Simulation summary

HSE06 ΔSCF on r²SCAN+rVV10 geometries predicts that a Ta atom (bonded to 4 N and H, and to N of the surface) of intact adsorbed Ta(NtBu)(NEt2)3 on clean β-Si3N4(0001) surface (coverage 0.67 per nm²) (remark: not checked against measurements; the surface is metastable, as it has a lower form; less sure for a transition metal in a compound) has a core-level Ta 4f7/2 binding-energy shift (relative to Ta bonded to 4 N in gaseous Ta(NtBu)(NEt2)3) of 1.83 eV.